First-principles data

formula	case	functional	remark	result
amorphous InGaZnO4	H that isn't a hydroxyl's at an O vacancy holding one H (charge 0; with one electron trapped on metals)	HSE06 on r2SCAN geometries	not checked against measurements; a learned potential made the glass; such forms are almost never the stable ones; most sites may ionize in a larger cell; some sites aren't minima in HSE06; some sites ionize in HSE06	isotropic ¹H hyperfine coupling (mean over 16 sites) 57 MHz; isotropic ¹H hyperfine coupling (lowest of 16 sites) 3 MHz; isotropic ¹H hyperfine coupling (highest of 16 sites) 265 MHz; scatter (1σ) of the isotropic ¹H hyperfine coupling (over 16 sites) 72 MHz; isotropic ¹H hyperfine coupling (mean over the 4 sites where it's bonded to 1 Ga) 95 MHz; isotropic ¹H hyperfine coupling (mean over the 3 sites where it's bonded to 1 Ga and 1 Zn) 42 MHz
a-Ga-Zn-O (cation ratio Ga:Zn = 1:1)	H atom (neighbours Ga at 1.61 Å (which has 3 O), Zn at 1.68 Å (3 O); nearest O at 2.57 and 2.73 Å) at an O vacancy holding one H (charge 0; as H on metal; the missing O was bonded to 2 Ga and 1 Zn; nearest metals Ga at 1.6 Å, Ga at 2.0 Å, Zn at 2.2 Å, Ga at 3.3 Å and Ga at 3.5 Å)	DFT-r2SCAN	not checked against measurements; a learned potential made the glass; it may ionize in a larger cell; this form is never the stable one in HSE06	isotropic ¹H hyperfine coupling 82.7 MHz; principal ¹H hyperfine value (smallest in size) 75.9 MHz; principal ¹H hyperfine value (middle in size) 76.7 MHz; principal ¹H hyperfine value (largest in size) 95.6 MHz
amorphous Ga-Zn oxide (Ga:Zn = 5:1)	H atom (neighbours Ga at 1.59 Å (which has 3 O), Ga at 1.86 Å (3 O); nearest O at 2.35 and 2.47 Å) at an O vacancy holding one H (charge 0; as H on metal; the missing O was bonded to 3 Ga; nearest metals Ga at 1.8 Å, Ga at 1.9 Å, Ga at 2.3 Å, Ga at 2.9 Å and Ga at 3.3 Å)	DFT-r2SCAN	not checked against measurements; a learned potential made the glass; this form is never the stable one in HSE06	isotropic ¹H hyperfine coupling -1.1 MHz; principal ¹H hyperfine value (smallest in size) 1.5 MHz; principal ¹H hyperfine value (middle in size) -2.2 MHz; principal ¹H hyperfine value (largest in size) -2.7 MHz
amorphous In-Ga-Zn oxide (In:Ga:Zn = 3:2:1)	H that isn't a hydroxyl's at an O vacancy holding one H (charge 0; with one electron trapped on metals)	DFT-r2SCAN	not checked against measurements; a learned potential made the glass; such forms are almost never the stable ones; most sites may ionize in a larger cell	isotropic ¹H hyperfine coupling (mean over 7 sites) 102 MHz; isotropic ¹H hyperfine coupling (lowest of 7 sites) 5 MHz; isotropic ¹H hyperfine coupling (highest of 7 sites) 302 MHz; scatter (1σ) of the isotropic ¹H hyperfine coupling (over 7 sites) 98 MHz
a-In-Zn-O (cation ratio In:Zn = 1:3)	H atom (neighbours Zn at 1.65 Å (which has 3 O); nearest O at 2.73 and 2.78 Å) at an O vacancy holding one H (charge 0; as H on metal; the missing O was bonded to 2 In and 2 Zn; nearest metals Zn at 2.0 Å, In at 2.1 Å, In at 2.4 Å, Zn at 3.0 Å and Zn at 3.1 Å)	LAK on r2SCAN geometries	not checked against measurements; a learned potential made the glass; this form is never the stable one in HSE06	isotropic ¹H hyperfine coupling 100 MHz; principal ¹H hyperfine value (smallest in size) 97.0 MHz; principal ¹H hyperfine value (middle in size) 97.0 MHz; principal ¹H hyperfine value (largest in size) 106 MHz
a-In-Zn-O (cation ratio In:Zn = 1:1)	H atom (neighbours Zn at 1.76 Å (which has 4 O), Zn at 1.83 Å (4 O); nearest O at 2.39 and 2.43 Å) with the most spin in its sphere at interstitial H (charge 0; as H on metal; nearest metals Zn at 1.8 Å, Zn at 1.8 Å, In at 2.9 Å, In at 3.0 Å and Zn at 3.2 Å)	LAK on r2SCAN geometries	a learned potential made the glass; the structure isn't a minimum in HSE06; this form is never the stable one in HSE06	isotropic ¹H hyperfine coupling 726 MHz; principal ¹H hyperfine value (smallest in size) 724 MHz; principal ¹H hyperfine value (middle in size) 727 MHz; principal ¹H hyperfine value (largest in size) 728 MHz
amorphous In-Ga oxide (In:Ga = 1:5)	H atom (neighbours Ga at 1.69 Å (which has 4 O), Ga at 1.82 Å (4 O); nearest O at 2.65 and 2.68 Å) at an O vacancy holding one H (charge 0; as H on metal; the missing O was bonded to 3 Ga; nearest metals Ga at 1.9 Å, Ga at 1.9 Å, Ga at 2.0 Å, Ga at 3.1 Å and Ga at 3.6 Å)	LAK on r2SCAN geometries	not checked against measurements; a learned potential made the glass; this form is never the stable one in HSE06	isotropic ¹H hyperfine coupling 83.9 MHz; principal ¹H hyperfine value (smallest in size) 76.5 MHz; principal ¹H hyperfine value (middle in size) 79.1 MHz; principal ¹H hyperfine value (largest in size) 96.0 MHz
amorphous In-Ga-Zn-O (In:Ga:Zn = 2:1:1)	H atom (neighbours Ga at 1.74 Å (which has 4 O), In at 1.89 Å (4 O); nearest O at 2.45 and 2.48 Å; H at 2.11 Å) at an O vacancy holding two H (charge +1; as two H on metals; the missing O was bonded to 1 In, 1 Ga and 2 Zn; nearest metals In at 1.8 Å, Zn at 2.2 Å, Zn at 2.2 Å, Ga at 2.3 Å and Zn at 3.5 Å)	LAK on r2SCAN geometries	a learned potential made the glass; the structure isn't a minimum in HSE06; this form is never the stable one in HSE06	isotropic ¹H hyperfine coupling 371 MHz; principal ¹H hyperfine value (smallest in size) 368 MHz; principal ¹H hyperfine value (middle in size) 371 MHz; principal ¹H hyperfine value (largest in size) 374 MHz